Simulation summary

crystal & symmetry & functional & bulk modulus [GPa] \\
\hline
monoclinic TaSn3Se8 & P2/m & rVV10 & 34 \\
tetragonal LiTaN2 & I-42d & PET-MAD-S 1.6 (machine-learned potential) & 82 \\